crystal, symmetry, functional, result
monoclinic CH₃NH₃SnCl₃, Pm, r2SCAN+rVV10, average electron effective mass 0.96 mₑ
SrLaAgS3, Pnma, HSE, theoretical band gap 2.70 eV
Sc2MgPd4Sn, R-3m, r²SCAN, theoretical band gap 0.00 eV
rhombohedral I6 In1 Sr1 Tl2, R3, r2SCAN+rVV10, energy separation to the next valence band of the same spin 1.13 eV